{"compound": "amorphous SiO2 with 4.1 OH per nm²", "system": "reaction [C6H4N3]* + MoO2Cl2 → Cl* + [C6H4N3]MoO2Cl at a full inhibitor layer of benzotriazole (bound by benzotriazole + OH* → C6H4N3* + H2O; 2.1 per nm²), 1.45 nm² cell, gas at 10 Pa", "method": "transition-state theory on ωB97M-V//r²SCAN+rVV10", "remark": "not checked against measurements; an unconfirmed saddle; one patch of a glass that a learned potential made; the slab has a lower form; with estimated vibrations", "log10 of the rate constant from the adsorbed state in s⁻¹ at 400 °C": 3.5}